Computed values

[r2SCAN on HSE06 geometries] 3C-SiC, substitutional boron on the carbon site (B_C), 3C polytype, charge 0, spin 1/2, about C1 symmetry, nucleus: Si with 3 C at 1.89 to 1.90 Å and 1 B at 1.92 Å, 1.92 Å from the atom with the most spin (remark: the isotropic part lacks core polarization): isotropic ²⁹Si hyperfine coupling a = 20.9 MHz, axial ²⁹Si hyperfine coupling b (A∥ = a + 2b) = -0.30 MHz
[PBEsol on HSE06 geometries] c-Si, ruthenium in an interstitial position (Ru_i), charge +1, spin 1/2, about D2d symmetry, nucleus: Si with 4 Si at 2.35 to 2.36 Å, 4.53 Å from the atom with the most spin, mean of 4 alike (remark: the isotropic part lacks core polarization): isotropic ²⁹Si hyperfine coupling a = -17.7 MHz, axial ²⁹Si hyperfine coupling b (A∥ = a + 2b) = -2.06 MHz
[r2SCAN on HSE06 geometries] β-Si3N4 (space group P63/m), interstitial N, charge 0, spin 1/2, about Cs symmetry, nucleus: Si with 4 N at 1.68 to 1.71 Å, 1.68 Å from the atom with the most spin (remark: the isotropic part lacks core polarization): isotropic ²⁹Si hyperfine coupling a = 18.5 MHz, axial ²⁹Si hyperfine coupling b (A∥ = a + 2b) = -1.16 MHz